DFT results

## La<sub>3</sub>RhNTe (#11)
r2SCAN+rVV10 results
intensity reflection coefficient at 450 nm: 38 %
intensity reflection coefficient at 550 nm: 34 %
intensity reflection coefficient at 633 nm: 33 %
intensity reflection coefficient at 650 nm: 32 %